DFT results

Crystal; Symmetry; System; Functional; Remark; Result
Al3NbMo4; P4/mmm; -1% biaxial strain in the (100) plane; r2SCAN; -; "density of states within about 0.2 eV of the Fermi level 0.555 states/eV per atom; energy relative to the unstrained cell 4.512 meV/atom; mean in-plane stress, positive in tension -4.373 GPa"
C₂FeLa; Cc, no. 9; in the unit cell of CeFeC₂; TASK; -; "density of states within about 0.2 eV of the Fermi level 0.484 states/eV per atom; spin polarisation near the Fermi level -49.02 %; largest spin moment on one atom 1.785 μB"
MnOsSi₂; P2₁, no. 4; -; PBEsol; -; "density of states within about 0.2 eV of the Fermi level 0.606 states/eV per atom; spin polarisation near the Fermi level -39.14 %; largest spin moment on one atom 0.822 μB"
GaMgPt; I4mm, no. 107; -; LDA; -; "density of states within about 0.2 eV of the Fermi level 0.265 states/eV per atom; mean Fermi velocity 8.604 10⁵ m/s"
MgN₅Zr₄; Immm, no. 71; -1.5% (001) biaxial strain; AM05; -; density of states within about 0.2 eV of the Fermi level 0.242 states/eV per atom
AuBi; P6₃/mmc, no. 194; -; PBEsol; -; "density of states within about 0.2 eV of the Fermi level 0.387 states/eV per atom; shear modulus (Hill average) 21.00 GPa; Young's modulus (Hill average) 58.49 GPa; elastic constant C11 109.5 GPa; elastic constant C12 87.46 GPa; elastic constant C13 67.00 GPa"
Ge₂Ir; C2/m, no. 12; -; revTPSS; -; density of states within about 0.2 eV of the Fermi level 0.323 states/eV per atom
CaRhSe₃; Cmcm, no. 63; +2% (001) biaxial strain, out-of-plane dimension fixed; PBEsol; -; "density of states within about 0.2 eV of the Fermi level 0.520 states/eV per atom; energy relative to the unstrained cell 7.966 meV/atom; mean in-plane stress, positive in tension 3.078 GPa"
Ge₃Te₄; R3̄m, no. 166; -; rSCAN; doubtful; density of states within about 0.2 eV of the Fermi level 0.496 states/eV per atom
Cu₇Rh; P6̄m2, no. 187; under an applied pressure of 10 GPa; r2SCAN; -; density of states within about 0.2 eV of the Fermi level 0.356 states/eV per atom
TbTe; Fm-3m; -; PBEsol; doubtful: the cells may be in different spin or electronic states, so their differences needn't come from the stated change; "density of states within about 0.2 eV of the Fermi level 4.593 states/eV per atom; mean Fermi velocity 0.710 10⁵ m/s; spin polarisation near the Fermi level -91.50 %; largest spin moment on one atom 5.519 μB"
Sb₂SrZr; R3̄m, no. 166; -; BLYP; -; "density of states within about 0.2 eV of the Fermi level 0.221 states/eV per atom; mean Fermi velocity 5.252 10⁵ m/s"